DFT results

NiCoAl4 (I422, #97) by PBE -> N(E) within ~0.4 eV of EF 0.496 states/eV per atom
MnFe (Pm-3m), (110) surface, 5.9 Å film by LDA -> γ_surf 3.62 J/m^2
(100) TiIrO4 surface (I-4m2, #119), film thickness 7.7 Å by SevenNet-l3i5 (machine-learned potential) -> γ_surf 0.57 J/m^2
ordered Hf0.8Zr0.2N (C2/m, #12) by PBE -> N(E) within ~0.4 eV of EF 0.303 states/eV per atom
MnCr2O4 (I41md, #109), Sn substitutional on Cr (Sn(Cr)), 1 in every 8 substituted by LDA -> ΔE_sub 2.62 eV
cubic spinel CdIn2O4 by MACE-MPA-0+D3(BJ) (machine-learned potential) -> bulk modulus 133 GPa
(110) HfTiGe2Si2 surface (F222, #22), film thickness 6.5 Å by LDA -> work function φ 4.72 eV
GeSi2N4 (Imma, #74), neutral missing N atom (v(N)) (next to 2 Ge and 2 Si), simulation box of 28 atoms by PBEsol -> average outward breathing displacement of the defect's nearest neighbours 0.001 Å, maximum host-atom displacement Δr_max 0.135 Å
WCrN2 (I4mm, #107) by SevenNet-l3i5 (machine-learned potential) -> ΔEf -0.14 eV/atom
MgTaVO6 (Amm2) by r²SCAN -> cell volume per atom 15.6 Å3/atom
(010) CrAlB3 surface (Cm, #8), film thickness 5.9 Å by PBE (remark: doubtful: it includes the strain energy of another functional's geometry) -> γ_surf 2.37 J/m^2
(010) ordered Ge0.5Si0.5O2 surface (P21/c, #14), film thickness 6.5 Å by HSE06@PBE -> calculated band gap 4.88 eV
(11-20) ordered CaSe0.5Te0.5 surface (R-3m, #166), film thickness 4.4 Å by HSE06 -> calculated band gap 3.13 eV
CaMnSi (P4/nmm, #129), neutral missing Mn atom (v(Mn)), simulation box of 24 atoms by PBEsol -> N(E) within ~0.4 eV of EF 0.751 states/eV per atom, spin polarization P close to the Fermi level -0.69 %, total magnetization of the cell 10.06 Bohr magnetons, highest spin moment of any atom 2.003 Bohr magnetons
spinel MgRh2O4, Cu substitutional on Mg (Cu(Mg)), 1 in every 8 substituted by r²SCAN -> highest spin moment of any atom 0.288 Bohr magnetons
(11-20) L11 PtCu surface (R-3m, #166), film thickness 5.5 Å by PBE (remark: doubtful: the k-mesh, or the interpolation on it, may be too coarse) -> N(E) within ~0.2 eV of EF 0.723 states/eV per atom
GeSi2O6 (C2, #5), neutral Li in an interstitial position (Li(i)), simulation box of 36 atoms by PBE -> maximum host-atom displacement Δr_max 0.564 Å
ordered Si0.5Ge0.4Sn0.1 (Imm2, #44), S substitutional on Ge (S(Ge)) (next to 4 Ge), 1 in every 20 substituted by PET-OMAD-S (machine-learned potential) -> ΔE_sub 1.09 eV
NiCu5 (P4/mmm), (110) surface, 5.3 Å film by MACE-MPA-0 (machine-learned potential) -> γ_surf 1.54 J/m^2
CdMgZn2Te4 (Pm, #6) by PBEsol (remark: doubtful) -> average high-frequency dielectric constant 7.935, directionally averaged long-wavelength refractive index 2.817
(11-20) B2NP surface (R3m, #160), film thickness 10.2 Å by HSE06 (remark: doubtful: the step to a band edge, which was taken from another method's bands, may not hold here) -> calculated band gap 0.79 eV
ordered AlP0.75As0.25 (Cm, #8) by PET-MAD-S 1.6 (machine-learned potential) -> lowest zone-centre optic mode frequency (negative when imaginary) 94.52 cm-1
CaCl2-type GeO2, (100) biaxial strain, ε∥ = -1% by HSE06@PBE -> calculated largest spacing between adjacent energy levels near the Fermi level 3.550 eV, calculated E_LUMO − E_HOMO 3.550 eV [expt.: unstrained GeO2 (rutile, P42/mnm): band gap = 4.68 eV]
K2GeAs2 (C2/c, #15) by PBE -> length of lattice vector a 9.732 Å, cell parameter along the b axis 13.51 Å, unit-cell parameter c 6.665 Å